Simulation summary

compound; symmetry; system; theory; remark; result
monoclinic HfO2; P21/c; Ti on Hf's site next to interstitial H, net spin 0 μB at charge -1 and 1 μB at charge -2, in a metastable form at charge -1; DD-r2SCAN + one-dimensional multiphonon theory with HSE06 coupling; "one charge is never the lowest (negative U); the pair isn't bound at some charges; depends on where the coupling is taken; such values missed their lab check badly, and real capture can be far faster"; σ_n(T = 300 K) for direct multiphonon capture of an electron at a defect of charge -1 2.5e-20 cm²
wurtzite GaN; P63mc; Cd on Ga's site next to Mg on Ga's site, net spin 2 μB at charge 0 and 1 μB at charge -1; HSE06 + one-dimensional multiphonon theory; "from an extrapolated curve; near or past the s-wave limit, so it only shows fast capture; such values missed their lab check badly, and real capture can be far faster"; "σ_p(T = 300 K) for direct multiphonon capture of a hole at a defect of charge -1 7.9e-13 cm²; σ_p(T = 150 K) for direct multiphonon capture of a hole at a defect of charge -1 1.5e-12 cm²; σ_p(T = 450 K) for direct multiphonon capture of a hole at a defect of charge -1 5.4e-13 cm²; C_p (300 K, direct multiphonon capture, defect charge q = -1 before capture) 8e-06 cm³/s; activation energy of the hole capture cross section near 300 K for charge state -1 -0.02 eV"
anatase O₂Ti; -; Ti-site Fe, M_tot = 3 μ_B at q = +1, M_tot = 4 μ_B at q = 0; HSE06 + one-dimensional multiphonon theory; "the same atoms are lower as another defect; the host also self-traps holes; such values missed their lab check badly, and real capture can be far faster"; "σ_p(T = 300 K) for direct multiphonon capture of a hole at a defect of charge 0 1.1e-16 cm²; σ_p(T = 150 K) for direct multiphonon capture of a hole at a defect of charge 0 1.6e-16 cm²; σ_p(T = 450 K) for direct multiphonon capture of a hole at a defect of charge 0 8.1e-17 cm²; C_p (300 K, direct multiphonon capture, defect charge q = 0 before capture) 1e-09 cm³/s; activation energy of the hole capture cross section near 300 K for charge state 0 -0.02 eV"
β-N₄Si₃; -; complex of N-site C and a N-site vacancy, on N bonded to 3 Si at 1.73 Å on average and N bonded to 3 Si at 1.74 Å on average, magnetization 1 μB per cell at charge +1 and 0 μB per cell at charge 0, not the lowest-energy form at charge +1; DD-r2SCAN + one-dimensional multiphonon theory with HSE06 coupling; "one charge is never the lowest (negative U); one vibration describes it poorly; such values missed their lab check badly, and real capture can be far faster"; σ_p(T = 300 K) for direct multiphonon capture of a hole at a defect of charge 0 6.3e-16 cm²
monoclinic O₂Zr; P2₁/c; Zr-site vanadium, M_tot = 2 μ_B at q = -1, M_tot = 3 μ_B at q = -2; DD-r2SCAN + one-dimensional multiphonon theory with HSE06 coupling; "from an extrapolated curve; such values missed their lab check badly, and real capture can be far faster"; σ_n(T = 300 K) for direct multiphonon capture of an electron at a defect of charge -1 6.1e-18 cm²
HfZrO₄ (hafnium zirconium oxide); Pc; Hf-site Ta, M_tot = 2 μ_B at q = -1, M_tot = 1 μ_B at q = -2; HISS + one-dimensional multiphonon theory with HSE06 coupling; "one charge is never the lowest (negative U); the carrier changes its orbital on the way; from an extrapolated curve; such values missed their lab check badly, and real capture can be far faster"; σ_n(T = 300 K) for direct multiphonon capture of an electron at a defect of charge -1 1.6e-24 cm²
alpha-Al₂O₃; R-3c; Al-site Be, M_tot = 1 μ_B at q = 0, M_tot = 0 μ_B at q = -1; HISS + one-dimensional multiphonon theory with HSE06 coupling; "from an extrapolated curve; near or past the s-wave limit, so it only shows fast capture; such values missed their lab check badly, and real capture can be far faster"; σ_p(T = 300 K) for direct multiphonon capture of a hole at a defect of charge -1 1.6e-13 cm²
wurtzite AlN; -; Al-site Ta, M_tot = 2 μ_B at q = 0, M_tot = 3 μ_B at q = -1; r2SCAN + one-dimensional multiphonon theory with HSE06 coupling; "the carrier changes its orbital on the way; such values missed their lab check badly, and real capture can be far faster"; σ_n(T = 300 K) for direct multiphonon capture of an electron at a defect of charge 0 2.2e-16 cm²